AlNi6Mg5 in No. 71
functional: r2SCAN meta-GGA
nearest neighbours (Ni–Al): 2.48 Å
nearest neighbours (Mg–Ni): 2.56 Å

FeCu8Y3Sr6O22 in No. 10
functional: r2SCAN+U
nearest neighbours (Cu–O): 1.82 Å
nearest neighbours (Fe–O): 1.87 Å
nearest neighbours (Y–O): 2.36 Å
nearest neighbours (Sr–O): 2.66 Å

CuK2Te2 in No. 12
functional: r2SCAN+rVV10
nearest neighbours (Cu–Te): 2.45 Å
nearest neighbours (K–Cu): 3.54 Å
nearest neighbours (K–Te): 3.54 Å

Y2TmRb3O6 in No. 12
functional: r2SCAN meta-GGA
nearest neighbours (Tm–O): 2.27 Å
nearest neighbours (Y–O): 2.31 Å
nearest neighbours (Rb–O): 2.90 Å

Zn3Ba2 in No. 64
functional: r2SCAN meta-GGA
nearest neighbours (Zn–Zn): 2.69 Å
nearest neighbours (Ba–Zn): 3.44 Å

MnRb3O4 in No. 5
functional: r2SCAN+U
nearest neighbours (Mn–O): 1.69 Å
nearest neighbours (Rb–O): 2.64 Å

AgSb3S5 in No. 12
functional: r2SCAN meta-GGA
nearest neighbours (Sb–S): 2.49 Å
nearest neighbours (Ag–S): 2.55 Å

ZrPaFrTe5 in No. 51
functional: r2SCAN+rVV10
nearest neighbours (Zr–Te): 2.90 Å
nearest neighbours (Pa–Te): 3.10 Å
nearest neighbours (Fr–Te): 3.93 Å

ZnIr2Sc in No. 123
functional: r2SCAN meta-GGA
nearest neighbours (Ir–Zn): 2.71 Å
nearest neighbours (Sc–Ir): 2.71 Å

Tl2FeSe2O6 in No. 12
functional: r2SCAN+U+rVV10
nearest neighbours (Se–O): 1.68 Å
nearest neighbours (Fe–O): 2.15 Å
nearest neighbours (Tl–O): 2.60 Å

KTe2O6 in C2/m
functional: r2SCAN meta-GGA
nearest neighbours (Te–O): 1.81 Å
nearest neighbours (K–O): 2.52 Å

Ba5Ga2Sn5 in C2/m
functional: r2SCAN meta-GGA
nearest neighbours (Ga–Sn): 2.67 Å
nearest neighbours (Sn–Sn): 3.31 Å
nearest neighbours (Ba–Ga): 3.56 Å
nearest neighbours (Ba–Sn): 3.60 Å

FeGdBa2O6 in No. 225
functional: r2SCAN+U
nearest neighbours (Fe–O): 1.88 Å
nearest neighbours (Gd–O): 2.24 Å
nearest neighbours (Ba–O): 2.92 Å

Ga2CuBaSi in No. 44
functional: r2SCAN meta-GGA
nearest neighbours (Cu–Si): 2.54 Å
nearest neighbours (Ga–Si): 2.56 Å
nearest neighbours (Ga–Ga): 2.58 Å
nearest neighbours (Ba–Ga): 3.36 Å

GaPtMg2Ba in No. 107
functional: r2SCAN meta-GGA
nearest neighbours (Pt–Ga): 2.56 Å
nearest neighbours (Mg–Pt): 2.75 Å
nearest neighbours (Ba–Ga): 3.46 Å

CsB5O8 in Pnma
functional: r2SCAN meta-GGA
nearest neighbours (B–O): 1.36 Å
nearest neighbours (Cs–O): 3.13 Å